formula	symmetry	functional	remark	ΔE relative to P-3m1 [meV per atom]
ordered Si0.5Sn0.5	Fm-3m	revTPSS	doubtful: it includes the strain energy of another functional's geometry	11.72